## As3CaFe5 (P2_1/m)
r²SCAN results
elastic constant (C44): 64.6 GPa
elastic constant (C55): 62.5 GPa
elastic constant (C66): 73.1 GPa
elastic constant (C15): 2.2 GPa
elastic constant (C25): -0.4 GPa
elastic constant (C35): 0.4 GPa

## Ca2O8Sn2Ti (C2/m)
r²SCAN results
elastic constant (C44): 69.9 GPa
elastic constant (C55): 53.7 GPa
elastic constant (C66): 36.1 GPa
elastic constant (C15): -1.2 GPa
elastic constant (C25): -8.6 GPa
elastic constant (C35): -26.8 GPa